Computed values

With r2SCAN with a full core hole, we obtain for an O atom (neighbours In at 2.11 Å (which has 5 O), In at 2.14 Å (5 O), In at 2.20 Å (5 O); 3.22 Å from the defect) at an O vacancy (charge +2; the missing O was bonded to 3 In; nearest metals In at 2.3 Å, In at 2.5 Å, In at 3.0 Å, In at 3.6 Å and In at 3.7 Å) in amorphous In-Zn oxide (In:Zn = 5:1) (remark: such values missed their lab check; a learned potential made the glass; includes a lasting rearrangement of the glass) a defect-induced shift of the same atom's O K-edge onset of -0.59 eV and a change in oxygen K-edge X-ray absorption centroid energy from that of the same atom without the defect of 0.31 eV.